Simulation summary

Calculations on monoclinic GaAlSe3 (Cm) with r²SCAN yield a formation energy per atom of -0.8 eV atom⁻¹.